{"formula": "tetragonal Sc2CoCu", "sg": "P4/mmm", "xc": "DFT (r2SCAN)", "magnetic moment per atom [μ_B/atom]": 0.2}
{"formula": "Sc4Zn2In5", "sg": "P2/m", "xc": "DFT (r2SCAN)", "magnetic moment per atom [μ_B/atom]": 0.0}